Computed values

* CHCHO* fragmentation step giving HCO* + CH* on an Cu(111) slab: harmonic transition-state theory on RPBE//rev-vdW-DF2 decadic logarithm of the forward rate coefficient in s⁻¹ at 200 °C -6.9, decadic logarithm of the forward rate coefficient in s⁻¹ at 300 °C -3.5, decadic logarithm of the forward rate coefficient in s⁻¹ at 400 °C -1.0, 300 °C reverse rate constant per site at unit coverages, log10(k/s⁻¹) 10.7
* wurtzite-phase Al₀.₆₇Sc₀.₃₃N in which arsenic occupies 2.08% of the anion positions, fully relaxed, single Al₃₂Sc₁₆N₄₇As SQS: DFT (r2SCAN) longitudinal wave velocity along the c axis at constant electric displacement 8.80 km/s